Compound; Space group; Functional; Calculated energy band gap [eV]
hafnium zirconium titanium nitride Hf2ZrTiN4; Cmmm; vdW-DF-C09; 0.00